Computed values

AM05 gives Sc5InN6 (space group Cmmm) (remark: doubtful: the gap is so narrow that the bands may be inverted) a conduction-band effective mass of 0.25 m_e.